| crystal | space group | system | theory | remark | E_f [eV/atom] |
|---|---|---|---|---|---|
| Y2ScAlN4 | Pmm2 | - | DFT-LDA | doubtful: it includes the strain energy of another functional's geometry | -2.08 |
| Al5RhNi2 | Imm2 | - | AM05 | doubtful: it includes the strain energy of another functional's geometry | -0.51 |
| AcLaTl2Te3Se | C2/m | Cm order with 42% unlike pairs | r²SCAN | - | -1.43 |
| Hf3In5 | Pmmm | - | GGA-PBEsol | - | -0.20 |
| ordered Mg3Pd4Sb0.5As0.5 | P2/m | - | r²SCAN | - | -0.66 |
| Ni2S3 (nickel(III) sulfide) | R-3 | - | r2SCAN+rVV10 | - | -0.46 |
| TlFe7N2 | P4/mmm | - | GGA-PBEsol | - | -0.06 |
| Pb2WTiO6 | C2/m | - | r2SCAN+rVV10 | - | -2.17 |
| VWTa2O8 | P3m1 | - | rev-vdW-DF2 | doubtful | -2.27 |
| InAgLi2 | F-43m | - | DFT-LDA | - | -0.34 |
| Cd3HgZn3S7 | R3m | - | PET-OMat-S (machine-learned potential) | - | -0.61 |
| SrPb2Te3 | P-3m1 | - | r²SCAN | - | -1.00 |